{"compound": "amorphous phase of InGaZnO4 (3 K/ps quench)", "system": "O atom (neighbours Ga at 1.90 Å (which has 4 O), Ga at 1.98 Å (5 O), In at 2.20 Å (5 O), In at 2.23 Å (5 O); 2.24 Å from the defect) at an O vacancy (charge +2; the missing O was bonded to 3 In; nearest metals In at 1.9 Å, In at 2.3 Å, In at 2.3 Å, Ga at 3.0 Å and Ga at 3.5 Å)", "method": "HSE06 ΔSCF on r2SCAN geometries", "remark": "not checked against measurements; a learned potential made the glass; without the cell's charged background, about 0.2 eV higher per unit of positive charge", "core-electron binding energy shift ΔCEBE of O 1s from the O mean in the defect-free film [eV]": 0.91}